According to DFT-r2SCAN, Sc3TiAs4 in Cmmm has a magnetization M of 0.0 μB/atom. According to DFT-PBEsol, Ni$_{3}$B$_{4}$ in Immm has a magnetization M of 0.0 μB/atom. According to DFT-r2SCAN, Zr8GeSi7 in C2 has a magnetization M of 0.0 μB/atom. According to r²SCAN+rVV10, PbWTe$_{3}$ in Pnma has a magnetization M of 0.0 μB/atom. At the r²SCAN+rVV10 level, NaAgPdCl$_{4}$ in Pcca shows a magnetization M of 0.0 μB/atom. According to r²SCAN+rVV10, Bi3V2Br4 in P-1 has a magnetization M of 0.0 μB/atom. At the HSE06+D3 level, indium(I) chloride in Cmcm shows a magnetization M of 0.0 μB/atom. At the r²SCAN+rVV10 level, Sm$_{6}$MoO$_{12}$ in R$\bar{3}$ (remark: 4f moments left out) shows a magnetization M of 0.0 μB/atom.